Within r2SCAN+D3, hcp Tb (P63/mmc) (remark: 4f moments left out) is found to have a spin moment of Tb of 0.21 μB. Experimentally, it has an ordered moment of 9.5 μB (hcp, for Tb, neutron diffraction).